Relaxed structures from a DFT study of the reaction O-MoCl4* + H2O2 → O-MoCl3(OOH)* + HCl (co-reactant's ligand exchange; following O-H* + MoCl5 → O-MoCl4* + HCl; the grafted Mo is bonded to one O of the surface) on α-cristobalite SiO2(101) with 4.9 single silanols per nm²

They can include metastable forms and reference structures, such as a clean host or a free molecule. Learned potentials proposed many of the starting structures, and made any amorphous part.

A slab (Cl4H17MoO66Si32, net moment 1 μB), relaxed in r2SCAN+rVV10 with the first 40 atoms held:
120
Lattice="12.8567 0 0 -2.0524 12.6918 0 0 0 25" pbc="T T F"
H 7.08 2.814 6
H 3.353 5.987 6
H -0.375 9.16 6
H 8.755 12.333 6
H 1.73 0.184 6.474
H 10.859 3.357 6.474
H 7.132 6.53 6.474
H 3.405 9.703 6.474
O 5.86 1.102 7.332
O 2.133 4.275 7.332
O 11.262 7.448 7.332
O 7.535 10.621 7.332
Si 6.589 2.542 7.355
Si 2.862 5.715 7.355
Si -0.866 8.888 7.355
Si 8.264 12.061 7.355
Si 2.254 0.294 7.843
O 9.266 0.518 7.774
Si 11.383 3.467 7.843
O 5.539 3.691 7.774
Si 7.656 6.64 7.843
O 1.812 6.864 7.774
Si 3.929 9.813 7.843
O 10.942 10.037 7.774
O 0 2.816 7.898
O 9.129 5.989 7.898
O 5.402 9.162 7.898
O 1.675 12.335 7.898
Si 5.232 0.017 8.345
O 2.383 1.84 8.29
Si 1.505 3.19 8.345
O 11.512 5.013 8.29
Si 10.634 6.363 8.345
O 7.785 8.186 8.29
Si 6.907 9.536 8.345
O 4.058 11.358 8.29
O 7.806 2.577 8.414
O 4.078 5.75 8.414
O 0.351 8.923 8.414
O 9.48 12.096 8.414
Si 9.108 1.72 8.849
Si 10.776 11.238 8.849
O 10.407 2.678 8.863
Si 5.378 4.889 8.852
O 6.676 5.85 8.863
Si 1.653 8.063 8.852
O 2.95 9.026 8.865
O -0.772 12.187 8.866
O 5.24 0.659 9.828
O 1.522 3.848 9.814
O 10.662 7.015 9.82
O 6.896 10.183 9.826
O 8.945 1.131 10.344
O 5.202 4.279 10.337
O 1.499 7.464 10.346
O 10.541 10.668 10.341
O 9.215 5.365 11.242
Si 4.618 0.452 11.3
O 0.155 2.152 11.261
Si 0.886 3.596 11.271
Si 10.008 6.774 11.271
O 5.499 8.538 11.313
Si 6.283 9.953 11.298
O 1.791 11.717 11.308
O -0.162 4.774 11.62
O 8.999 7.984 11.619
O 3.599 1.643 11.669
O 5.267 11.147 11.691
Si 9.473 1.371 11.858
Si 5.717 4.497 11.859
Si 1.973 7.666 11.882
Si 11.081 10.853 11.855
O -0.303 10.196 11.968
O 10.934 0.738 12.097
O 7.188 3.879 12.093
O 9.601 2.94 12.197
O 5.848 6.074 12.174
O 3.449 7.075 12.163
O 2.082 9.246 12.22
Si 1.215 10.591 12.302
O -1.603 12.406 12.251
O 5.814 0.482 12.388
Si 12.481 1.1 12.384
O 2.073 3.672 12.362
Si 8.726 4.287 12.357
O 11.177 6.789 12.388
Si 5.004 7.426 12.382
O 7.478 9.988 12.38
O 8.415 0.628 12.83
Si 3.367 2.802 12.789
O 4.675 3.757 12.846
Si -0.37 5.914 12.756
O 0.925 6.88 12.821
Si 8.779 9.113 12.761
O 10.072 10.078 12.849
Si 5.089 12.335 12.77
O 8.924 4.921 13.84
O 1.334 11.219 13.818
O -0.175 1.753 13.856
O 5.259 7.98 13.9
H 0.707 1.678 14.246
O 2.95 2.19 14.223
H 9.823 4.892 14.193
O -0.738 5.237 14.187
H 6.189 8.107 14.152
O 8.372 8.428 14.18
O 4.868 11.642 14.238
H -0.242 4.463 14.471
H 8.909 7.707 14.522
H 3.551 1.634 14.746
H 3.751 10.479 14.677
H 4.561 12.247 14.935
O 3.059 9.838 15.007
H 4.262 8.449 15.304
Cl -0.037 9.03 15.284
Mo 1.194 10.944 15.645
O 3.793 9.025 15.947
Cl 4.652 0.209 15.969
Cl -0.651 12.17 16.093
Cl 1.773 10.279 17.715

A slab (Cl3H16MoO66Si32, net moment 1 μB), relaxed in r2SCAN+rVV10 with the first 40 atoms held:
118
Lattice="12.8567 0 0 -2.0524 12.6918 0 0 0 25" pbc="T T F"
H 7.08 2.814 6
H 3.353 5.987 6
H -0.375 9.16 6
H 8.755 12.333 6
H 1.73 0.184 6.474
H 10.859 3.357 6.474
H 7.132 6.53 6.474
H 3.405 9.703 6.474
O 5.86 1.102 7.332
O 2.133 4.275 7.332
O 11.262 7.448 7.332
O 7.535 10.621 7.332
Si 6.589 2.542 7.355
Si 2.862 5.715 7.355
Si -0.866 8.888 7.355
Si 8.264 12.061 7.355
Si 2.254 0.294 7.843
O 9.266 0.518 7.774
Si 11.383 3.467 7.843
O 5.539 3.691 7.774
Si 7.656 6.64 7.843
O 1.812 6.864 7.774
Si 3.929 9.813 7.843
O 10.942 10.037 7.774
O 0 2.816 7.898
O 9.129 5.989 7.898
O 5.402 9.162 7.898
O 1.675 12.335 7.898
Si 5.232 0.017 8.345
O 2.383 1.84 8.29
Si 1.505 3.19 8.345
O 11.512 5.013 8.29
Si 10.634 6.363 8.345
O 7.785 8.186 8.29
Si 6.907 9.536 8.345
O 4.058 11.358 8.29
O 7.806 2.577 8.414
O 4.078 5.75 8.414
O 0.351 8.923 8.414
O 9.48 12.096 8.414
Si 10.773 11.237 8.847
Si 9.109 1.72 8.851
O 10.409 2.677 8.864
Si 5.378 4.89 8.854
O 6.679 5.848 8.863
Si 1.652 8.065 8.854
O 2.95 9.026 8.865
O -0.772 12.183 8.868
O 5.24 0.634 9.841
O 1.526 3.84 9.817
O 10.674 7.01 9.819
O 6.917 10.186 9.823
O 8.946 1.141 10.35
O 5.199 4.294 10.346
O 10.509 10.66 10.33
O 1.478 7.5 10.359
O 0.181 2.106 11.25
O 9.253 5.31 11.215
O 5.527 8.484 11.242
Si 4.628 0.408 11.315
Si 0.895 3.56 11.27
Si 10.022 6.734 11.264
Si 6.298 9.905 11.284
O 1.785 11.679 11.319
O -0.165 4.724 11.63
O 8.989 7.92 11.616
O 3.613 1.6 11.694
O 5.269 11.086 11.686
Si 11.054 10.813 11.842
Si 9.468 1.348 11.871
Si 5.714 4.499 11.871
Si 1.969 7.658 11.896
O -0.33 10.146 11.913
O 10.939 0.728 12.098
O 7.189 3.882 12.086
O 3.453 7.078 12.115
O 5.837 6.064 12.228
O 9.582 2.909 12.258
O 2.052 9.229 12.314
Si 1.166 10.566 12.298
O -1.616 12.36 12.263
O 5.819 0.405 12.409
Si 12.49 1.069 12.378
O 2.08 3.635 12.361
Si 8.729 4.276 12.354
O 11.189 6.756 12.383
Si 5.004 7.437 12.372
O 7.482 9.934 12.38
O 8.42 0.568 12.823
Si 3.378 2.775 12.796
O 4.683 3.728 12.849
Si -0.365 5.875 12.758
O 0.934 6.836 12.82
Si 8.774 9.045 12.763
O 10.063 10.023 12.841
Si 5.104 12.262 12.775
O -0.152 1.733 13.846
O 8.926 4.971 13.815
O 5.209 8.086 13.841
O 1.152 11.24 13.811
H 0.748 1.709 14.202
O 2.952 2.173 14.235
H 9.818 4.916 14.185
O -0.733 5.199 14.19
H 6.114 8.168 14.168
O 8.409 8.339 14.179
O 4.912 11.564 14.247
H 8.763 7.46 14.349
H -0.285 4.384 14.435
H 3.569 1.635 14.758
H 3.977 10.25 14.822
H 4.543 12.176 14.912
O 3.204 9.663 15.087
Cl 0.261 8.903 15.52
Mo 1.454 10.863 15.573
Cl 4.791 0.221 15.888
O 2.912 10.023 16.454
Cl -0.164 11.854 16.805

A slab (Cl3H16MoO66Si32, net moment 1 μB), relaxed in r2SCAN+rVV10 with the first 40 atoms held:
118
Lattice="12.8567 0 0 -2.0524 12.6918 0 0 0 25" pbc="T T F"
H 7.08 2.814 6
H 3.353 5.987 6
H -0.375 9.16 6
H 8.755 12.333 6
H 1.73 0.184 6.474
H 10.859 3.357 6.474
H 7.132 6.53 6.474
H 3.405 9.703 6.474
O 5.86 1.102 7.332
O 2.133 4.275 7.332
O 11.262 7.448 7.332
O 7.535 10.621 7.332
Si 6.589 2.542 7.355
Si 2.862 5.715 7.355
Si -0.866 8.888 7.355
Si 8.264 12.061 7.355
Si 2.254 0.294 7.843
O 9.266 0.518 7.774
Si 11.383 3.467 7.843
O 5.539 3.691 7.774
Si 7.656 6.64 7.843
O 1.812 6.864 7.774
Si 3.929 9.813 7.843
O 10.942 10.037 7.774
O 0 2.816 7.898
O 9.129 5.989 7.898
O 5.402 9.162 7.898
O 1.675 12.335 7.898
Si 5.232 0.017 8.345
O 2.383 1.84 8.29
Si 1.505 3.19 8.345
O 11.512 5.013 8.29
Si 10.634 6.363 8.345
O 7.785 8.186 8.29
Si 6.907 9.536 8.345
O 4.058 11.358 8.29
O 7.806 2.577 8.414
O 4.078 5.75 8.414
O 0.351 8.923 8.414
O 9.48 12.096 8.414
Si 9.111 1.721 8.847
Si 1.65 8.064 8.85
Si 10.775 11.239 8.845
O 10.409 2.679 8.863
Si 5.376 4.888 8.853
O 6.677 5.847 8.864
O 2.95 9.025 8.867
O -0.77 12.185 8.867
O 5.243 0.625 9.845
O 1.548 3.865 9.804
O 10.66 7.011 9.822
O 6.906 10.162 9.838
O 8.965 1.13 10.343
O 5.187 4.275 10.336
O 1.46 7.49 10.347
O 10.532 10.667 10.332
O 0.251 2.096 11.21
Si 4.681 0.404 11.338
Si 0.934 3.563 11.258
O 9.259 5.339 11.259
Si 10.041 6.754 11.289
O 5.554 8.484 11.332
Si 6.347 9.892 11.328
O 1.89 11.651 11.403
O -0.148 4.695 11.635
O 3.643 1.569 11.728
O 9.035 7.952 11.669
Si 9.539 1.366 11.841
Si 5.744 4.462 11.848
Si -1.738 10.826 11.827
O 5.324 11.079 11.757
Si 1.986 7.608 11.872
O -0.266 10.148 11.866
O 11.007 0.735 12.049
O 7.214 3.819 12.009
O 3.47 7.005 12.034
O 9.646 2.928 12.205
O 5.881 6.028 12.197
O -1.535 12.373 12.241
Si 12.555 1.074 12.345
O 2.128 3.64 12.34
Si 8.733 4.257 12.348
O 2.099 9.172 12.321
Si 1.222 10.517 12.32
O 5.907 0.453 12.394
O 11.238 6.752 12.374
Si 5.008 7.368 12.376
O 7.546 9.937 12.399
O 8.513 0.595 12.825
Si 3.407 2.77 12.801
Si -0.342 5.846 12.764
O 0.972 6.791 12.818
Si 8.859 9.085 12.821
Si 5.187 12.315 12.775
O 4.725 3.704 12.851
O 10.147 10.063 12.852
O -0.103 1.756 13.807
O 8.8 4.863 13.846
O 5.244 7.882 13.893
O 1.161 11.109 13.87
H 0.796 1.749 14.167
O 2.955 2.191 14.244
H 9.664 5.067 14.22
O -0.693 5.173 14.198
O 8.711 8.463 14.299
O 4.998 11.7 14.298
H -0.36 4.288 14.374
H 4.518 8.252 14.407
H 7.908 7.978 14.506
H 4.169 10.538 14.732
H 3.549 1.631 14.768
H 4.628 12.345 14.932
O 3.485 9.801 14.993
Cl 0.673 8.646 15.587
Mo 1.613 10.732 15.598
Cl 4.764 0.202 15.881
O 3.205 10.031 16.393
Cl 0.006 11.505 16.978

A slab (Cl3H16MoO66Si32, net moment 1 μB), relaxed in r2SCAN+rVV10 with the first 40 atoms held:
118
Lattice="12.8567 0 0 -2.0524 12.6918 0 0 0 25" pbc="T T F"
H 7.08 2.814 6
H 3.353 5.987 6
H -0.375 9.16 6
H 8.755 12.333 6
H 1.73 0.184 6.474
H 10.859 3.357 6.474
H 7.132 6.53 6.474
H 3.405 9.703 6.474
O 5.86 1.102 7.332
O 2.133 4.275 7.332
O 11.262 7.448 7.332
O 7.535 10.621 7.332
Si 6.589 2.542 7.355
Si 2.862 5.715 7.355
Si -0.866 8.888 7.355
Si 8.264 12.061 7.355
Si 2.254 0.294 7.843
O 9.266 0.518 7.774
Si 11.383 3.467 7.843
O 5.539 3.691 7.774
Si 7.656 6.64 7.843
O 1.812 6.864 7.774
Si 3.929 9.813 7.843
O 10.942 10.037 7.774
O 0 2.816 7.898
O 9.129 5.989 7.898
O 5.402 9.162 7.898
O 1.675 12.335 7.898
Si 5.232 0.017 8.345
O 2.383 1.84 8.29
Si 1.505 3.19 8.345
O 11.512 5.013 8.29
Si 10.634 6.363 8.345
O 7.785 8.186 8.29
Si 6.907 9.536 8.345
O 4.058 11.358 8.29
O 7.806 2.577 8.414
O 4.078 5.75 8.414
O 0.351 8.923 8.414
O 9.48 12.096 8.414
Si 9.11 1.72 8.85
Si 1.649 8.064 8.849
Si 10.776 11.239 8.845
O 10.408 2.678 8.863
Si 5.376 4.889 8.854
O 6.678 5.846 8.865
O 2.951 9.023 8.867
O -0.77 12.185 8.866
O 5.247 0.631 9.842
O 1.546 3.86 9.805
O 10.659 7.002 9.826
O 6.917 10.169 9.833
O 8.959 1.13 10.345
O 5.18 4.289 10.341
O 1.451 7.489 10.346
O 10.536 10.665 10.331
O 0.236 2.091 11.206
Si 4.681 0.386 11.33
Si 0.929 3.552 11.257
O 9.276 5.315 11.269
Si 10.047 6.737 11.296
O 5.594 8.45 11.288
Si 6.356 9.878 11.317
O 1.89 11.632 11.36
O -0.147 4.689 11.636
O 3.636 1.543 11.731
O 9.033 7.929 11.678
O 5.313 11.042 11.747
Si -1.736 10.824 11.828
Si 9.519 1.342 11.852
Si 5.731 4.455 11.858
Si 1.982 7.606 11.868
O -0.264 10.148 11.876
O 7.205 3.823 12.007
O 3.469 6.999 12.011
O 10.995 0.724 12.052
O 9.618 2.901 12.238
O -1.542 12.372 12.244
Si 12.543 1.069 12.344
O 2.124 3.62 12.338
O 5.852 6.014 12.253
Si 5.003 7.38 12.346
O 2.097 9.166 12.322
Si 1.231 10.517 12.308
O 5.898 0.418 12.393
Si 8.725 4.244 12.358
O 11.245 6.745 12.38
O 7.55 9.921 12.394
O 8.5 0.547 12.823
Si 3.399 2.745 12.802
Si -0.335 5.837 12.768
O 0.98 6.783 12.822
Si 8.864 9.073 12.82
O 10.148 10.055 12.847
Si 5.17 12.266 12.783
O 4.718 3.678 12.852
O -0.114 1.756 13.804
O 5.201 8.059 13.808
O 1.2 11.144 13.843
O 8.781 4.865 13.851
H 0.784 1.738 14.168
O 2.943 2.175 14.246
H 9.645 5.07 14.227
O -0.676 5.159 14.201
O 8.728 8.461 14.304
O 4.963 11.638 14.291
H -0.364 4.262 14.359
H 4.578 7.87 14.513
H 7.944 7.942 14.503
H 3.541 1.621 14.774
H 4.121 10.409 14.814
H 4.585 12.282 14.922
O 3.408 9.734 15.102
Cl 0.539 8.749 15.599
Mo 1.565 10.797 15.598
Cl 4.778 0.236 15.881
O 3.099 10.074 16.472
Cl -0.08 11.677 16.87

A slab (Cl3H16MoO66Si32, net moment 1 μB), relaxed in r2SCAN+rVV10 with the first 40 atoms held:
118
Lattice="12.8567 0 0 -2.0524 12.6918 0 0 0 25" pbc="T T F"
H 7.08 2.814 6
H 3.353 5.987 6
H -0.375 9.16 6
H 8.755 12.333 6
H 1.73 0.184 6.474
H 10.859 3.357 6.474
H 7.132 6.53 6.474
H 3.405 9.703 6.474
O 5.86 1.102 7.332
O 2.133 4.275 7.332
O 11.262 7.448 7.332
O 7.535 10.621 7.332
Si 6.589 2.542 7.355
Si 2.862 5.715 7.355
Si -0.866 8.888 7.355
Si 8.264 12.061 7.355
Si 2.254 0.294 7.843
O 9.266 0.518 7.774
Si 11.383 3.467 7.843
O 5.539 3.691 7.774
Si 7.656 6.64 7.843
O 1.812 6.864 7.774
Si 3.929 9.813 7.843
O 10.942 10.037 7.774
O 0 2.816 7.898
O 9.129 5.989 7.898
O 5.402 9.162 7.898
O 1.675 12.335 7.898
Si 5.232 0.017 8.345
O 2.383 1.84 8.29
Si 1.505 3.19 8.345
O 11.512 5.013 8.29
Si 10.634 6.363 8.345
O 7.785 8.186 8.29
Si 6.907 9.536 8.345
O 4.058 11.358 8.29
O 7.806 2.577 8.414
O 4.078 5.75 8.414
O 0.351 8.923 8.414
O 9.48 12.096 8.414
Si 1.647 8.063 8.85
Si 10.777 11.244 8.836
Si 9.104 1.718 8.853
O 10.409 2.671 8.864
Si 5.379 4.893 8.855
O 6.681 5.849 8.863
O 2.95 9.02 8.867
O -0.769 12.188 8.867
O 5.25 0.621 9.846
O 1.545 3.818 9.829
O 10.663 7.004 9.825
O 6.966 10.143 9.841
O 8.896 1.134 10.343
O 1.423 7.483 10.341
O 10.535 10.683 10.325
O 5.202 4.331 10.357
O 0.147 2.115 11.245
O 9.308 5.276 11.249
O 5.488 8.486 11.246
Si 4.66 0.388 11.327
Si 0.918 3.538 11.287
Si 10.044 6.715 11.284
Si 6.319 9.873 11.291
O 1.828 11.651 11.341
O -0.122 4.72 11.644
O 5.326 11.095 11.637
O 3.639 1.574 11.701
O 8.997 7.887 11.661
Si 11.086 10.851 11.826
Si 9.447 1.301 11.857
Si 5.725 4.522 11.881
Si 1.964 7.612 11.859
O -0.308 10.163 11.916
O 10.924 0.66 11.984
O 3.44 6.993 11.989
O 7.2 3.895 12.065
Si 12.445 1.065 12.346
O 9.577 2.858 12.263
O 5.831 6.078 12.301
O 2.078 9.179 12.287
Si 1.205 10.522 12.293
O -1.591 12.39 12.289
O 5.845 0.385 12.423
O 2.089 3.56 12.398
Si 8.744 4.238 12.369
O 11.228 6.757 12.384
Si 4.954 7.431 12.361
O 7.459 9.821 12.442
O 8.438 0.515 12.845
Si 3.421 2.742 12.813
O 4.701 3.728 12.842
Si -0.34 5.861 12.772
O 0.957 6.825 12.843
Si 8.832 9.043 12.782
O 10.065 10.082 12.797
Si 5.114 12.209 12.789
O 12.564 1.769 13.805
O 8.9 4.901 13.843
O 5.112 8.049 13.848
O 1.253 11.129 13.835
H 4.959 8.988 14.009
H 9.795 4.945 14.204
O -0.713 5.182 14.201
O 4.9 11.392 14.172
O 3.113 2.13 14.274
O 8.897 8.435 14.29
H -0.298 4.339 14.413
H 0.272 1.352 14.465
H 8.338 7.683 14.51
H 3.797 1.693 14.795
H 10.923 8.762 14.782
O -0.972 8.919 14.898
H 4.327 11.764 14.859
O -0.976 10.3 15.203
Mo 0.657 11.195 15.548
Cl 2.562 12.529 16.155
Cl 1.361 0.17 16.301
Cl 1.297 9.558 16.916

A slab (Cl4H17MoO66Si32, net moment 1 μB), relaxed in r2SCAN+rVV10 with the first 40 atoms held:
120
Lattice="12.8567 0 0 -2.0524 12.6918 0 0 0 25" pbc="T T F"
H 7.08 2.814 6
H 3.353 5.987 6
H -0.375 9.16 6
H 8.755 12.333 6
H 1.73 0.184 6.474
H 10.859 3.357 6.474
H 7.132 6.53 6.474
H 3.405 9.703 6.474
O 5.86 1.102 7.332
O 2.133 4.275 7.332
O 11.262 7.448 7.332
O 7.535 10.621 7.332
Si 6.589 2.542 7.355
Si 2.862 5.715 7.355
Si -0.866 8.888 7.355
Si 8.264 12.061 7.355
Si 2.254 0.294 7.843
O 9.266 0.518 7.774
Si 11.383 3.467 7.843
O 5.539 3.691 7.774
Si 7.656 6.64 7.843
O 1.812 6.864 7.774
Si 3.929 9.813 7.843
O 10.942 10.037 7.774
O 0 2.816 7.898
O 9.129 5.989 7.898
O 5.402 9.162 7.898
O 1.675 12.335 7.898
Si 5.232 0.017 8.345
O 2.383 1.84 8.29
Si 1.505 3.19 8.345
O 11.512 5.013 8.29
Si 10.634 6.363 8.345
O 7.785 8.186 8.29
Si 6.907 9.536 8.345
O 4.058 11.358 8.29
O 7.806 2.577 8.414
O 4.078 5.75 8.414
O 0.351 8.923 8.414
O 9.48 12.096 8.414
Si 9.108 1.72 8.849
Si 10.776 11.238 8.85
O 10.407 2.678 8.863
Si 5.378 4.889 8.851
O 6.676 5.85 8.863
Si 1.653 8.063 8.852
O 2.95 9.026 8.865
O -0.772 12.187 8.866
O 5.239 0.659 9.828
O 1.523 3.847 9.814
O 10.663 7.015 9.819
O 6.895 10.183 9.826
O 8.944 1.133 10.345
O 5.203 4.279 10.337
O 1.498 7.463 10.345
O 10.542 10.67 10.342
O 9.213 5.364 11.238
Si 4.616 0.453 11.3
O 0.153 2.151 11.26
Si 0.885 3.595 11.27
Si 10.006 6.774 11.269
O 5.496 8.54 11.313
Si 6.282 9.955 11.297
O 1.788 11.719 11.308
O -0.164 4.774 11.615
O 8.997 7.983 11.615
O 3.597 1.645 11.667
O 5.266 11.149 11.69
Si 9.469 1.373 11.86
Si 5.715 4.499 11.859
Si 1.97 7.666 11.882
Si 11.078 10.853 11.858
O -0.306 10.198 11.972
O 10.932 0.741 12.099
O 7.186 3.883 12.096
O 9.598 2.942 12.2
O 5.845 6.076 12.173
O 3.446 7.076 12.164
O 2.078 9.246 12.22
Si 1.213 10.592 12.303
O -1.608 12.407 12.255
O 5.811 0.483 12.388
Si 12.479 1.103 12.384
O 2.07 3.672 12.363
Si 8.725 4.291 12.356
O 11.174 6.787 12.388
Si 5 7.428 12.381
O 7.476 9.988 12.38
O 8.412 0.629 12.831
Si 3.366 2.803 12.788
O 4.672 3.76 12.846
Si -0.373 5.912 12.754
O 0.922 6.88 12.821
Si 8.775 9.11 12.759
O 10.068 10.076 12.85
Si 5.086 12.336 12.771
O 8.927 4.932 13.836
O 1.336 11.22 13.82
O -0.176 1.761 13.854
O 5.255 7.983 13.899
H 0.705 1.682 14.246
O 2.949 2.19 14.222
H 9.827 4.899 14.189
O -0.74 5.229 14.182
H 6.183 8.117 14.15
O 8.368 8.418 14.175
O 4.862 11.642 14.238
H -0.255 4.443 14.453
H 8.883 7.67 14.492
H 3.551 1.634 14.745
H 3.752 10.465 14.684
H 4.538 12.246 14.93
O 3.054 9.829 15.008
H 4.244 8.429 15.304
Cl -0.043 9.035 15.286
Mo 1.192 10.946 15.647
O 3.772 9.002 15.948
Cl 4.654 0.21 15.969
Cl -0.651 12.174 16.093
Cl 1.771 10.283 17.717

A slab (Cl4H17MoO66Si32, net moment 1 μB), relaxed in r2SCAN+rVV10 with the first 40 atoms held:
120
Lattice="12.8567 0 0 -2.0524 12.6918 0 0 0 25" pbc="T T F"
H 7.08 2.814 6
H 3.353 5.987 6
H -0.375 9.16 6
H 8.755 12.333 6
H 1.73 0.184 6.474
H 10.859 3.357 6.474
H 7.132 6.53 6.474
H 3.405 9.703 6.474
O 5.86 1.102 7.332
O 2.133 4.275 7.332
O 11.262 7.448 7.332
O 7.535 10.621 7.332
Si 6.589 2.542 7.355
Si 2.862 5.715 7.355
Si -0.866 8.888 7.355
Si 8.264 12.061 7.355
Si 2.254 0.294 7.843
O 9.266 0.518 7.774
Si 11.383 3.467 7.843
O 5.539 3.691 7.774
Si 7.656 6.64 7.843
O 1.812 6.864 7.774
Si 3.929 9.813 7.843
O 10.942 10.037 7.774
O 0 2.816 7.898
O 9.129 5.989 7.898
O 5.402 9.162 7.898
O 1.675 12.335 7.898
Si 5.232 0.017 8.345
O 2.383 1.84 8.29
Si 1.505 3.19 8.345
O 11.512 5.013 8.29
Si 10.634 6.363 8.345
O 7.785 8.186 8.29
Si 6.907 9.536 8.345
O 4.058 11.358 8.29
O 7.806 2.577 8.414
O 4.078 5.75 8.414
O 0.351 8.923 8.414
O 9.48 12.096 8.414
Si 9.102 1.718 8.849
Si 10.777 11.24 8.848
O 10.409 2.669 8.864
Si 5.379 4.895 8.851
O 6.681 5.848 8.864
Si 1.648 8.064 8.852
O 2.95 9.021 8.866
O -0.771 12.19 8.865
O 5.26 0.633 9.842
O 1.555 3.809 9.836
O 10.645 7.003 9.827
O 6.965 10.163 9.824
O 8.864 1.133 10.331
O 1.435 7.49 10.347
O 10.567 10.675 10.344
O 5.194 4.335 10.355
O 0.09 2.146 11.232
O 5.482 8.516 11.24
Si 4.651 0.39 11.311
Si 0.893 3.548 11.281
O 9.281 5.318 11.293
Si 10.028 6.755 11.298
Si 6.306 9.91 11.267
O 1.795 11.669 11.298
O -0.109 4.76 11.625
O 5.298 11.134 11.57
O 3.631 1.587 11.677
O 9.001 7.942 11.668
Si 9.408 1.315 11.843
Si 5.722 4.543 11.874
Si 1.96 7.641 11.871
Si 11.062 10.868 11.87
O 10.873 0.649 11.966
O 3.44 7.032 12.027
O -0.317 10.22 12.029
O 7.182 3.897 12.071
O 9.56 2.873 12.23
Si 12.382 1.092 12.326
O 5.827 6.099 12.285
O 2.071 9.212 12.278
Si 1.216 10.567 12.31
O -1.648 12.425 12.28
O 5.806 0.371 12.439
O 2.049 3.523 12.42
Si 8.727 4.251 12.385
O 11.228 6.783 12.38
Si 4.965 7.462 12.362
O 7.447 9.9 12.404
O 8.391 0.548 12.838
Si 3.419 2.759 12.772
O 4.676 3.76 12.834
Si -0.345 5.886 12.77
Si 8.786 9.081 12.811
O 10.043 10.096 12.839
Si 5.098 12.206 12.761
O 0.949 6.858 12.852
O 12.507 1.861 13.751
O 5.177 8.077 13.846
O 1.395 11.199 13.837
O 8.848 4.851 13.882
H 4.992 9.011 14.015
O 4.937 11.325 14.11
H 9.727 5.054 14.222
O -0.697 5.166 14.182
O 3.224 2.101 14.269
H -0.385 4.262 14.301
O 8.662 8.46 14.293
H 7.869 7.959 14.501
H 12.581 1.349 14.567
H 2.306 0.882 14.755
H 4.032 1.88 14.758
H 4.472 11.715 14.866
O 1.813 0.049 15.051
Cl -0.556 9.564 15.396
Mo 1.167 11.049 15.64
O 0.794 0.578 15.917
Cl 4.902 0.051 16.006
Cl 2.635 9.436 16.169
H 1.044 0.179 16.777
Cl 0.384 11.599 17.763

A slab (Cl4H17MoO66Si32, net moment 1 μB), relaxed in r2SCAN+rVV10 with the first 40 atoms held:
120
Lattice="12.8567 0 0 -2.0524 12.6918 0 0 0 25" pbc="T T F"
H 7.08 2.814 6
H 3.353 5.987 6
H -0.375 9.16 6
H 8.755 12.333 6
H 1.73 0.184 6.474
H 10.859 3.357 6.474
H 7.132 6.53 6.474
H 3.405 9.703 6.474
O 5.86 1.102 7.332
O 2.133 4.275 7.332
O 11.262 7.448 7.332
O 7.535 10.621 7.332
Si 6.589 2.542 7.355
Si 2.862 5.715 7.355
Si -0.866 8.888 7.355
Si 8.264 12.061 7.355
Si 2.254 0.294 7.843
O 9.266 0.518 7.774
Si 11.383 3.467 7.843
O 5.539 3.691 7.774
Si 7.656 6.64 7.843
O 1.812 6.864 7.774
Si 3.929 9.813 7.843
O 10.942 10.037 7.774
O 0 2.816 7.898
O 9.129 5.989 7.898
O 5.402 9.162 7.898
O 1.675 12.335 7.898
Si 5.232 0.017 8.345
O 2.383 1.84 8.29
Si 1.505 3.19 8.345
O 11.512 5.013 8.29
Si 10.634 6.363 8.345
O 7.785 8.186 8.29
Si 6.907 9.536 8.345
O 4.058 11.358 8.29
O 7.806 2.577 8.414
O 4.078 5.75 8.414
O 0.351 8.923 8.414
O 9.48 12.096 8.414
Si 9.108 1.72 8.849
Si 10.776 11.238 8.85
O 10.407 2.678 8.863
Si 5.378 4.889 8.851
O 6.677 5.85 8.863
Si 1.653 8.063 8.852
O 2.95 9.026 8.865
O -0.772 12.187 8.866
O 5.239 0.659 9.828
O 1.522 3.847 9.814
O 10.665 7.016 9.819
O 6.895 10.183 9.826
O 8.944 1.134 10.345
O 5.202 4.279 10.337
O 1.498 7.463 10.345
O 10.54 10.669 10.342
O 9.212 5.365 11.235
Si 4.615 0.453 11.3
O 0.154 2.151 11.261
Si 0.885 3.596 11.27
Si 10.006 6.774 11.267
O 5.494 8.541 11.313
Si 6.281 9.955 11.297
O 1.786 11.72 11.307
O -0.165 4.774 11.616
O 8.996 7.983 11.611
O 3.597 1.645 11.667
O 5.267 11.151 11.689
Si 9.47 1.375 11.86
Si 5.715 4.5 11.859
Si 1.97 7.667 11.882
Si 11.076 10.852 11.858
O -0.308 10.198 11.972
O 10.931 0.743 12.1
O 7.186 3.884 12.096
O 9.598 2.944 12.202
O 5.845 6.077 12.173
O 3.445 7.077 12.166
O 2.077 9.247 12.22
Si 1.211 10.593 12.302
O -1.61 12.406 12.257
O 5.81 0.482 12.389
Si 12.479 1.103 12.385
O 2.07 3.673 12.362
Si 8.725 4.293 12.355
O 11.172 6.787 12.387
Si 5 7.429 12.382
O 7.476 9.988 12.38
O 8.41 0.633 12.831
Si 3.365 2.804 12.788
O 4.672 3.76 12.846
Si -0.374 5.913 12.753
O 0.92 6.88 12.82
Si 8.774 9.108 12.758
O 10.066 10.074 12.85
Si 5.087 12.337 12.769
O 8.927 4.937 13.834
O 1.332 11.221 13.818
O -0.176 1.76 13.855
O 5.258 7.983 13.9
H 6.188 8.113 14.149
H 0.707 1.684 14.246
O 2.949 2.19 14.222
H 9.825 4.899 14.189
O -0.741 5.231 14.183
O 8.368 8.411 14.171
O 4.868 11.642 14.237
H -0.253 4.449 14.457
H 8.875 7.653 14.477
H 3.55 1.634 14.745
H 3.751 10.476 14.679
H 4.562 12.247 14.935
O 3.057 9.837 15.007
H 4.257 8.446 15.304
Cl -0.037 9.033 15.287
Mo 1.193 10.947 15.646
O 3.786 9.02 15.948
Cl 4.654 0.211 15.966
Cl -0.651 12.174 16.093
Cl 1.773 10.286 17.716
